Li4OI2 in I4/mmm by DFT (LDA) → m_e* 0.69 m₀
ordered LuIn0.5Ga0.5N2 in #38 by HSE12s+SOC (remark: without LO-TO splitting) → maximum zone-center phonon frequency (no LO-TO splitting) 636 1/cm
rubidium silver sulfide RbAgS in #187 by MS0 → m_e* 0.12 m₀
calcium yttrium selenide CaYSe2 in #166 by DFT (PBEsol) → product of resistivity and electron mean free path, averaged over directions 17.89 10⁻¹⁶ Ω m², basal-plane ρλ 15.65 10⁻¹⁶ Ω m², ρλ figure of merit for c-axis transport 25.04 10⁻¹⁶ Ω m², isotropic Poisson ratio (VRH) 0.245, polycrystalline longitudinal elastic wave velocity v_l 4.971 km/s, polycrystalline transverse sound velocity 2.889 km/s
sodium sulfide Na2S3 in #43 by DFT (r2SCAN) (remark: doubtful) → c lattice constant 4.558 Å
N2SeS2O2 in C2/c, at 1 GPa by r2SCAN+D3(BJ) → softest optical mode frequency at q = 0 (negative if unstable) 31.63 1/cm
BaMn2BiAs in I4mm by SevenNet-0 (machine-learned potential) (remark: not the ground state) → elastic stiffness constant C44 16.50 GPa, isotropic Poisson ratio (VRH) 0.307, polycrystalline longitudinal elastic wave velocity v_l 3.020 km/s, polycrystalline transverse sound velocity 1.592 km/s, Debye temperature from elastic constants 184.4 K
calcium zirconium hafnium oxide CaZrHf2O7 in #5, +1% biaxial strain in the (001) plane by r2SCAN+rVV10 → strain energy 1.763 meV per atom, half-trace of the in-plane stress tensor (compression negative) 1.846 GPa
ordered SnSe0.5S0.5 in #26 by rev-vdW-DF2 → average volume per atom 27.4 Å3/atom
CoCuAl2 in Fm-3m by DFT (PBEsol) → elastic stiffness constant C44 120.3 GPa, unscreened plasma energy averaged over polarisation directions 6.248 eV, product of resistivity and electron mean free path, averaged over directions 7.803 10⁻¹⁶ Ω m², isotropic Poisson ratio (VRH) 0.310, polycrystalline longitudinal elastic wave velocity v_l 6.471 km/s, polycrystalline transverse sound velocity 3.393 km/s
Ag-Al compound Ag5Al in #123, +1.5% uniaxial strain along [100] by DFT (LDA) → electronic density of states near the Fermi level (within about 0.2 eV) 0.279 states/eV per atom, strain energy 0.474 meV per atom, uniaxial stress σ (positive in tension) 0.334 GPa
Nb-Ir-Ni compound Nb3IrNi2 in #123 by hybrid DFT (HSE06) → ΔH_f -0.25 eV/atom
Sn5S3Te2 in C2/m by SevenNet-l3i5 (machine-learned potential) (remark: without LO-TO splitting) → maximum zone-center phonon frequency (no LO-TO splitting) 171 1/cm
Ba-Cu-Zn-Ga compound BaCuZnGa2 in #119 by DFT (PBEsol) (remark: without LO-TO splitting) → maximum zone-center phonon frequency (no LO-TO splitting) 193 1/cm
Ca2Ag in I4/mcm by DFT (r2SCAN) → electronic density of states near the Fermi level (within about 0.4 eV) 0.733 states/eV per atom
KTiF2Br2 in P4/mmm by DFT (r2SCAN) → unit-cell edge length a 3.942 Å, c lattice constant 8.851 Å, density 3.439 g cm⁻³, mean nearest-neighbour distance 2.406 Å, mean nearest-neighbor distance d_NN(Br) 2.593 Å